trigonal NiCuAl (space group No. 156), V_Ni (q = 0), 27-atom cell | r2SCAN | electronic DOS in a window of about ±0.4 eV centered on the Fermi energy: 0.538 states/eV per atom
tetragonal LiFeP (space group No. 129), V_Li (q = 0), 24-atom cell | LDA | electronic DOS in a window of about ±0.4 eV centered on the Fermi energy: 0.693 states/eV per atom
cubic LaAg2Mg (space group No. 225) | SCAN | electronic DOS in a window of about ±0.4 eV centered on the Fermi energy: 0.697 states/eV per atom
tetragonal Mo3B2 (space group No. 127), V_Mo (q = 0) (6-fold site), 30-atom cell | PBE | electronic DOS in a window of about ±0.4 eV centered on the Fermi energy: 0.515 states/eV per atom
hexagonal Ti7Nb3Si6 (space group No. 189), Ta_Ti (8-fold site), 14.3% Ta | rVV10 | electronic DOS in a window of about ±0.4 eV centered on the Fermi energy: 0.835 states/eV per atom
rhombohedral InAl2BSb4 (space group No. 160), Si_B, 1 in 4 | PBE+D3 | electronic DOS in a window of about ±0.4 eV centered on the Fermi energy: 0.104 states/eV per atom
Sn2SiC (space group R3m), neutral Li interstitial, 28-atom cell | SCAN | electronic DOS in a window of about ±0.4 eV centered on the Fermi energy: 0.230 states/eV per atom
monoclinic Ti3W3C5 (space group No. 8) | r2SCAN+SOC | electronic DOS in a window of about ±0.4 eV centered on the Fermi energy: 0.344 states/eV per atom